DFT results

DFT-PBEsol predicts that the (110) Mn8Co surface (I4/mmm) (10.4 Å film) (remark: doubtful: the cells may be in different spin or electronic states, so their differences needn't come from the stated change) has a density of states within about 0.2 eV of the Fermi energy of 1.377 states/eV per atom.

r²SCAN+rVV10 gives the (10-11) V2WMo2 surface (R-3m) (7.2 Å film) a density of states within about 0.2 eV of the Fermi energy of 1.018 states/eV per atom.

DFT-r2SCAN gives the (110) surface of Ag4CuIn (P4/mmm) (6.3 Å film) (remark: doubtful) a density of states within about 0.2 eV of the Fermi energy of 0.467 states/eV per atom.

DFT (LDA) gives the (001) surface of FeAl5 (Pmma) (6.9 Å film) a density of states within about 0.2 eV of the Fermi energy of 0.550 states/eV per atom.

DFT-PBEsol predicts that the (100) BaPtIn3 surface (P4/nmm) (4.8 Å film) (remark: doubtful) has a density of states within about 0.2 eV of the Fermi energy of 0.521 states/eV per atom.

BEEF-vdW gives the (100) MnCu4S5 surface (I-4) (12.1 Å film) a density of states within about 0.2 eV of the Fermi energy of 0.453 states/eV per atom, a spin polarisation of the electronic states near the Fermi level of 40.33 % and a highest spin moment of any atom of 2.060 μB.

r²SCAN+rVV10+SOC gives the (010) Sc6As5Se surface (C2/m) (17.2 Å film) a density of states within about 0.2 eV of the Fermi energy of 0.274 states/eV per atom.

r²SCAN+SOC gives the (100) TiPtAuCu surface (I-4m2) (11.7 Å film) (remark: doubtful) a density of states within about 0.2 eV of the Fermi energy of 0.683 states/eV per atom.

DFT-PBEsol predicts that WInO4 (Cmmm) has a density of states within about 0.2 eV of the Fermi energy of 0.217 states/eV per atom, an arithmetic mean of the Voigt and Reuss shear moduli of 80.22 GPa, a Young's modulus (Voigt–Reuss–Hill average) of 212.2 GPa, a Poisson's ratio from the Hill-averaged bulk and shear moduli of 0.323, a polycrystalline longitudinal elastic wave velocity vl of 6.063 km s⁻¹ and a vt (polycrystal) of 3.101 km s⁻¹.

DFT-PBEsol gives the (110) Ca2GaSi surface (Amm2) (8.9 Å film) a density of states within about 0.2 eV of the Fermi energy of 0.565 states/eV per atom.

r²SCAN+SOC gives the (100) TiCuSb surface (I4/mmm) (11.6 Å film) a density of states within about 0.2 eV of the Fermi energy of 0.562 states/eV per atom.

DFT-r2SCAN predicts that the (001) V4W5 surface (C2/m) (6.5 Å film) has a density of states within about 0.2 eV of the Fermi energy of 1.140 states/eV per atom.

DFT-r2SCAN predicts that a slab cut parallel to the (11-20) plane of SrCu3 (about 10 Å thick, with Au for the outermost Cu) (remark: doubtful) has a density of states within about 0.2 eV of the Fermi energy of 0.396 states/eV per atom.

BEEF-vdW gives a (100) film of Sr6MgAg (about 9 Å thick ({110} on the underlying tetragonal axes)) a density of states within about 0.2 eV of the Fermi energy of 1.178 states/eV per atom.

DFT-r2SCAN gives Ti2VSi3 (Amm2) a density of states within about 0.2 eV of the Fermi energy of 0.554 states/eV per atom.

DFT-PBEsol predicts that a slab cut parallel to the (100) plane of Nb2In5 (about 10 Å thick, with Al for the outermost In) has a density of states within about 0.2 eV of the Fermi energy of 0.831 states/eV per atom.

DFT-HSE06 gives the (10-10) MgLaPd surface (P-62m) (19.8 Å film) a density of states within about 0.2 eV of the Fermi energy of 0.689 states/eV per atom.

DFT-HSE06 gives the (11-20) TaNbC2 surface (R3m) (7.7 Å film) a density of states within about 0.2 eV of the Fermi energy of 0.310 states/eV per atom.

DFT-HSE06 predicts that the (010) Mg2La3In4 surface (C2/m) (9.9 Å film) has a density of states within about 0.2 eV of the Fermi energy of 0.549 states/eV per atom.

PBEsol+SOC gives the (100) LaCu2P2 surface (P4/nmm) (8.4 Å film) a density of states within about 0.2 eV of the Fermi energy of 0.224 states/eV per atom.

DFT-r2SCAN predicts that the (010) Sr2PdAuIn4 surface (Amm2) (9.1 Å film) (remark: doubtful) has a density of states within about 0.2 eV of the Fermi energy of 0.567 states/eV per atom.

DFT-r2SCAN gives Ru5Pt2 (Immm) a density of states within about 0.2 eV of the Fermi energy of 1.006 states/eV per atom.

DFT (LDA) gives a slab cut parallel to the (110) plane of ZrCu2In (about 9 Å thick, with Au for the outermost Cu) a density of states within about 0.2 eV of the Fermi energy of 0.591 states/eV per atom.

vdW-DF-cx predicts that the (110) TaCuZn2 surface (P4mm) (4.0 Å film) has a density of states within about 0.2 eV of the Fermi energy of 0.635 states/eV per atom.

r²SCAN+rVV10 gives the (010) Ti3Ir2NiInAl2 surface (Amm2) (6.2 Å film) a density of states within about 0.2 eV of the Fermi energy of 1.012 states/eV per atom.

HSEsol predicts that the (110) Ta3Mo4Cr surface (P4/mmm) (6.7 Å film) has a density of states within about 0.2 eV of the Fermi energy of 0.831 states/eV per atom.

DFT-PBEsol predicts that the (10-10) MgAu4CuAl2 surface (R-3m) (3.9 Å film) has a density of states within about 0.2 eV of the Fermi energy of 0.369 states/eV per atom.

DFT-r2SCAN gives the (110) SrCaAuAg surface (F-43m) (10.5 Å film) (remark: doubtful) a density of states within about 0.2 eV of the Fermi energy of 0.761 states/eV per atom.

DFT-r2SCAN gives the (110) SnTe3 surface (P4/mmm) (9.4 Å film) a density of states within about 0.2 eV of the Fermi energy of 0.393 states/eV per atom.

DFT-HSE06 gives the (0001) TiZn3 surface (P63/mmc) (6.4 Å film) a density of states within about 0.2 eV of the Fermi energy of 0.544 states/eV per atom.

DFT-PBEsol gives the (010) SrAuIn surface (Pnma) (9.5 Å film) a density of states within about 0.2 eV of the Fermi energy of 0.509 states/eV per atom.

DFT-HSE06 gives a (001) film of VMo (about 12 Å thick ({100} on the underlying cubic axes), with Re for the outermost Mo) a density of states within about 0.2 eV of the Fermi energy of 0.796 states/eV per atom.